Q: What does r2SCAN give for LiSr2NTe [P4/mmm]?
A: The nearest neighbours (Li–N) is 2.14 Å, the nearest neighbours (Sr–N) is 2.64 Å and the nearest neighbours (Sr–Te) is 3.40 Å.